With r2SCAN, we obtain for SrPdCu2Si (space group Imm2) a plasma frequency of 4.52 eV, a Fermi velocity v_F (rms) of 5.33 ×10⁵ m/s, a product of resistivity and mean free path of 13.7 ×10⁻¹⁶ Ω m², a minimum unscreened plasma frequency of 3.83 eV, a highest plasma frequency ω_p in any direction of 4.98 eV and a figure of merit ρλ along the optimal transport axis of 11.4 ×10⁻¹⁶ Ω m². Calculations on LiEu2 (space group I4/mmm) with r2SCAN yield a plasma frequency of 1.97 eV, a Fermi velocity v_F (rms) of 2.12 ×10⁵ m/s, a product of resistivity and mean free path of 30.1 ×10⁻¹⁶ Ω m², a minimum unscreened plasma frequency of 0.88 eV, a highest plasma frequency ω_p in any direction of 2.33 eV and a figure of merit ρλ along the optimal transport axis of 21.6 ×10⁻¹⁶ Ω m². With r2SCAN, we obtain for gadolinium tetraboride (GdB4) (space group P4/mbm) a plasma frequency of 2.74 eV, a Fermi velocity v_F (rms) of 5.51 ×10⁵ m/s, a product of resistivity and mean free path of 38.5 ×10⁻¹⁶ Ω m², a minimum unscreened plasma frequency of 2.22 eV, a highest plasma frequency ω_p in any direction of 3.56 eV and a figure of merit ρλ along the optimal transport axis of 23.8 ×10⁻¹⁶ Ω m². Calculations on SrLa2Zn3 (space group P4/mmm) with r2SCAN yield a plasma frequency of 3.38 eV, a Fermi velocity v_F (rms) of 4.20 ×10⁵ m/s, a product of resistivity and mean free path of 19.6 ×10⁻¹⁶ Ω m², a minimum unscreened plasma frequency of 2.90 eV, a highest plasma frequency ω_p in any direction of 3.59 eV and a figure of merit ρλ along the optimal transport axis of 17.2 ×10⁻¹⁶ Ω m².